DFT results

## NaSnP [P3m1]
r2SCAN+rVV10 results
formation energy: -0.39 eV/atom

## Sr<sub>4</sub>CaGe<sub>3</sub> [I4/mcm]
r2SCAN results
formation energy: -0.69 eV/atom

## Pb<sub>3</sub>SnI<sub>2</sub>Br<sub>6</sub> [C2/m]
r2SCAN+rVV10 results
formation energy: -0.86 eV/atom

## C<sub>16</sub>H<sub>16</sub>CuN<sub>2</sub>O<sub>10</sub> [P-1]
r2SCAN+rVV10 results
formation energy: -0.31 eV/atom

## Zr<sub>2</sub>NiRuBi<sub>2</sub> [I-42d]
r2SCAN results
formation energy: -0.54 eV/atom

## LaMg<sub>2</sub>Pt<sub>2</sub> [I4/mmm]
r2SCAN results
formation energy: -0.97 eV/atom

## Li<sub>4</sub>NpS<sub>5</sub> [I4/m]
r2SCAN results
formation energy: -1.42 eV/atom

## TlAgInCl6 [C2, #5]
r2SCAN+rVV10 results
formation energy: -1.10 eV/atom

## C<sub>36</sub>H<sub>26</sub>Cl<sub>2</sub>N<sub>2</sub>O<sub>8</sub> [P-1]
r2SCAN+rVV10 results
formation energy: -0.23 eV/atom

## K<sub>3</sub>LiCr<sub>2</sub>Cl<sub>9</sub> [P-3m1]
r2SCAN+U results
formation energy: -1.81 eV/atom

## K<sub>3</sub>TlBi<sub>2</sub>Se<sub>6</sub> [C2/m]
r2SCAN+rVV10 results
formation energy: -0.85 eV/atom

## V5Mo [Cmmm]
r2SCAN results
formation energy: -0.05 eV/atom

## RbTcO<sub>3</sub> [P-1]
r2SCAN results
formation energy: -1.78 eV/atom

## C<sub>20</sub>H<sub>30</sub>N<sub>8</sub>O<sub>8</sub> [P-1]
r2SCAN+rVV10 results
formation energy: -0.24 eV/atom

## K<sub>5</sub>V<sub>3</sub>F<sub>14</sub> [Cccm]
r2SCAN+U results
formation energy: -3.21 eV/atom

## BaSrCu<sub>10</sub> [Pmmm]
r2SCAN results
formation energy: 0.00 eV/atom

## NiPdCu3 [P-1]
r2SCAN results
formation energy: -0.01 eV/atom

## C<sub>13</sub>H<sub>12</sub>Cl<sub>2</sub>O<sub>5</sub> [P2<sub>1</sub>]
r2SCAN+rVV10 results
formation energy: -0.36 eV/atom

## TaPd<sub>12</sub>In<sub>3</sub> [P4/mmm]
r2SCAN results
formation energy: -0.52 eV/atom

## AgIn<sub>4</sub>Ga<sub>2</sub> [Cc]
r2SCAN results
formation energy: 0.04 eV/atom

## Sr<sub>4</sub>Nb<sub>2</sub>O<sub>9</sub> [P-1]
r2SCAN results
formation energy: -3.15 eV/atom

## Mg<sub>8</sub>Pd<sub>2</sub>Zn [C2/m]
r2SCAN results
formation energy: -0.31 eV/atom

## Cs2Zn3GeAs4 [C222]
r2SCAN+rVV10 results
formation energy: -0.44 eV/atom

## AcNpHfO<sub>6</sub> [P-31c]
r2SCAN+U results
formation energy: -3.59 eV/atom